Simulation summary

| Formula | System | Method | Remark | Result |
|---|---|---|---|---|
| gaseous InMe2(GeH3) | name: (germyl)dimethylindium | CCSD(T)//ωB97X-D3(BJ) | not checked against measurements | vertical ionization energy 8.83 eV; IP_ad 7.93 eV; EA (vertical) 0.14 eV; adiabatic EA 0.75 eV; negative-ion vertical detachment energy 1.48 eV |
| gaseous InMe2(O2CH) | name: (formato)dimethylindium | r2SCAN-D4//ωB97X-D3(BJ) | not checked against measurements | vertical ionization energy 9.49 eV; IP_ad 8.61 eV; EA (adiabatic, to the rearranged anion) 0.46 eV; VDE of the rearranged anion 1.86 eV |
| gaseous WFCl2 | name: dichlorofluorotungsten | CCSD(T)//ωB97X-D3(BJ) | not checked against measurements | vertical ionization energy 8.59 eV; EA (vertical) 1.43 eV |
| gaseous MoCl2Br2 | name: dibromodichloromolybdenum | PBE0-D3(BJ)//ωB97X-D3(BJ) | not checked against measurements | vertical ionization energy 8.70 eV; IP_ad 8.58 eV; EA (vertical) 2.05 eV; adiabatic EA 2.77 eV; negative-ion vertical detachment energy 3.44 eV |
| gaseous PH2I | name: iodophosphine | B2GP-PLYP-D3(BJ)//ωB97X-D3(BJ) | - | vertical ionization energy 9.27 eV |
| gaseous Ta(NtBu)H3 | name: (tert-butylimido)trihydridotantalum | r2SCAN-D4//ωB97X-D3(BJ) | not checked against measurements | vertical ionization energy 9.28 eV; adiabatic ionization energy (rearranged cation) 8.05 eV; EA (vertical) 0.51 eV; adiabatic EA 0.73 eV; negative-ion vertical detachment energy 1.09 eV |
| gaseous Sn(NH2) | name: amidotin | CCSD(T)//ωB97X-D3(BJ) | not checked against measurements | vertical ionization energy 6.63 eV; IP_ad 6.61 eV; EA (vertical) 0.40 eV; adiabatic EA 0.60 eV; negative-ion vertical detachment energy 0.79 eV |
| gaseous NC4H8 | name: the neutral radical of the pyrrolidino ligand | ωB97M-V//ωB97X-D3(BJ) | not checked against measurements | vertical ionization energy 8.87 eV; adiabatic ionization energy (rearranged cation) 5.19 eV; EA (vertical) 0.06 eV; negative-ion vertical detachment energy 0.74 eV |
| gaseous TaHF4 | name: tetrafluorohydridotantalum | CCSD(T)//ωB97X-D3(BJ) | not checked against measurements | vertical ionization energy 12.86 eV; adiabatic ionization energy (rearranged cation) 10.13 eV; EA (vertical) 0.37 eV; adiabatic EA 1.17 eV; negative-ion vertical detachment energy 2.13 eV |
| gaseous ScCl3(NH3) | name: amminetrichloroscandium | ωB97M-V//ωB97X-D3(BJ) | not checked against measurements | vertical ionization energy 11.01 eV; IP_ad 10.20 eV; EA (vertical) 0.19 eV; adiabatic EA 0.74 eV; negative-ion vertical detachment energy 1.49 eV |
| gaseous HfF3 | name: hafnium trifluoride | PBE0-D3(BJ)//ωB97X-D3(BJ) | not checked against measurements | vertical ionization energy 8.46 eV; IP_ad 8.05 eV; EA (vertical) 1.15 eV; adiabatic EA 1.12 eV; negative-ion vertical detachment energy 1.24 eV |
| gaseous Ge(SiCl3)Cl3 | name: trichloro(trichlorosilyl)germane | ωB97M-V//ωB97X-D3(BJ) | - | vertical ionization energy 10.70 eV |